Formula  System  Method  Remark  Result
GaAs (F-43m) with Sc on 1.56% of the Ga sites (3.4×10²⁰ cm⁻³)  periodic array of neutral dopants, at the undoped r2SCAN lattice, no spin-orbit coupling  TASK on r2SCAN geometries  not checked against measurements  band velocity relative to the undoped band's (corrected for the array's band folding, conduction band, at the level that one electron per dopant would reach) 0.94; spectral weight kept by the unfolded band (conduction band, at the level that one electron per dopant would reach) 91 %; share of the band on Sc (conduction band, at the level that one electron per dopant would reach) 4.2 %; share of the band on the replaced atom before doping (conduction band, at the level that one electron per dopant would reach) 1.0 %
amorphous In-Ga oxide (In:Ga = 1:2)  O atom (bonded to 1 In and 2 Ga; 2.87 Å from the defect) at an O vacancy with one H 2.3 Å away (charge -1; as H on metal; the missing O was bonded to 1 In and 3 Ga; the metals nearest to the vacant site are Ga at 1.6 Å, Ga at 1.7 Å, Ga at 2.3 Å, In at 2.7 Å and Ga at 3.3 Å)  r²SCAN  such values missed their lab check; a learned potential made the glass; metals trap two of the electrons, and in HSE06 such forms are almost never as stable as charge +1  quadrupole coupling C_Q of ¹⁷O 5.71 MHz; field-gradient asymmetry η 0.54